Calculated properties

Si in place of one Mo atom 1.1 Å below the Si-terminated tetragonal MoSi2(112) surface, silicon relaxes away from the ideal site / RPBE on rescaled rev-vdW-DF2 geometries (remark: the same calculation in rev-vdW-DF2 missed its lab check on pure metals; a host atom moved far off its site) / formation energy of substitutional Si on the Mo site (referenced to the elemental solids) 3.13 eV / impurity segregation energy, E(this site) − E(same site type 5.0 Å deep) -0.89 eV
substitutional Pt on the Si site 2.8 Å below the Si/Ti-terminated C54-TiSi2(131) surface, unit cell with a < b < c / BEEF-vdW on rescaled rev-vdW-DF2 geometries (remark: the same calculation in rev-vdW-DF2 missed its lab check on pure metals) / formation energy of substitutional Pt on the Si site (referenced to the elemental solids) 0.39 eV / impurity segregation energy, E(this site) − E(same site type 4.6 Å deep) -0.48 eV